First-principles data

According to r2SCAN meta-GGA, Mg3STe2 in Imm2 has an average volume per atom of 30 Å³/atom.